Simulation summary

At the LDA level, famatinite Cu3SbS4 (I-42m) shows a mean density of states in a window of roughly ±0.4 eV centred on EF of 0.301 states/eV per atom.
At the HSE06 level, a (11-20)-oriented Al3InP2Sb2 surface (P3m1) (8.3 Å film) shows a surface energy of 0.53 J m-2.
According to LDA, the neutral indium vacancy (VIn) (next to 2 As and 2 P) in Ga5In3P5As3 (Pmm2) (32-atom cell, from the pure elements) (remark: doubtful: it includes the strain energy of another functional's geometry) has a formation enthalpy of 2.50 eV.
At the r2SCAN level, Li substituting for Ni in NiCu2Al2 (R-3m) (1 in 7) shows an energy of substitution of -0.31 eV.
According to r2SCAN+SOC, Y3GeTe2 (Immm) has a mean density of states in a window of roughly ±0.4 eV centred on EF of 0.325 states/eV per atom.
According to rVV10, a two-dimensional crystal of Nb2PtSe6 (C2/m) (1 layer) has a cleavage energy Ecl of 0.46 J m-2.
According to PET-OMat-S (machine-learned potential), a (110)-oriented Cu2YMg surface (Fm-3m) (4.6 Å film) has a surface energy of 0.93 J m-2.
According to vdW-DF-cx, a (010)-oriented CoBa2N2 surface (C2/m) (5.6 Å film) has a mean density of states in a window of roughly ±0.2 eV centred on EF of 0.619 states/eV per atom, a near-EF spin polarization of -36.99 % and a maximum site-projected spin moment of 0.821 μB.
At the HSE06 level, a (110)-oriented RhRb3H6 surface (Fm-3m) (6.1 Å film) shows a z_max − z_min of the slab's atomic positions of 4.699 Å and a shortest nearest-neighbor distance of 1.627 Å.
According to HSE06, a (11-20)-oriented GaLa2Te surface (R-3m) (4.3 Å film) (remark: doubtful) has a mean density of states in a window of roughly ±0.2 eV centred on EF of 0.666 states/eV per atom.
According to HSE06, SnCs2Cl3Br (I4mm) has a heat of formation of -1.65 eV per atom.
According to MACE-MPA-0 (machine-learned potential), selenium-site bromine (BrSe) in pyrite-type MgSe2 (1 in 16) has an energy of substitution of -0.22 eV.